Calculated properties

rev-vdW-DF2 predicts that an ultrathin sheet of GeSb2Te4 (GST124) (space group R3m) (1L) (remark: doubtful) has an E_vac − E_CBM of 4.94 eV. DFT-PBEsol predicts that neutral antisite C on the W sublattice (site 2 of 2) in WSiC2 (space group P3m1) (32-atom supercell) has an average outward displacement of the defect's nearest neighbors of -0.428 Å and a maximum displacement of a host atom from its unrelaxed position of 0.575 Å. DFT (LDA) predicts that a sheet of Hf2ZrS6 (space group R-3) (2 layers) has an electron effective mass m* of 0.42 m₀. DFT-PBEsol predicts that InAl (space group Pm) has a DOS near E_F (about ±0.4 eV) of 0.415 states/eV per atom. HSE06@PBE gives the (110) surface plane of Pb2SSe (space group P4/mmm) (9.0-Å-thick slab) an ionization potential of 4.72 eV. DFT-r2SCAN gives a B substitutional on C (next to 1 Nb, 3 Ta and 2 Ti) in titanium tantalum niobium carbide TiTa2NbC4 (space group P2/m) (x_B = 12.5%) a DOS near E_F (about ±0.4 eV) of 0.298 states/eV per atom. MACE-MPA-0 (machine-learned potential) predicts that the chromium manganese boride CrMnB8 (space group C2/m) has a compression modulus of 297 GPa. DFT-PBEsol gives the (11-20) surface plane of Ni-Al compound NiAl6 (space group R-3m) (5.6-Å-thick slab) a specific surface energy of 1.26 J m-2. vdW-DF gives a neutral Sb vacancy in gray antimony (Sb) (32-atom supercell) a DOS near E_F (about ±0.4 eV) of 0.339 states/eV per atom. DFT-PBEsol predicts that the sodium lithium carbide NaLiC2 (space group Imm2) has a mean high-frequency relative permittivity of 2.884 and a long-wavelength index of refraction (isotropic average) of 1.698. PBE+D3(BJ) gives an ultrathin sheet of lead cadmium iodide PbCdI4 (space group P2/m) (1L) an ionization potential of 6.09 eV. Experiment gives TaSi2 (P6422) a formation enthalpy of -119.3 kJ/mol (hexagonal). DFT (LDA) predicts that C40 TaSi2 (space group P6422) (remark: doubtful: it includes the strain energy of another functional's geometry) has a formation energy of -0.56 eV/atom.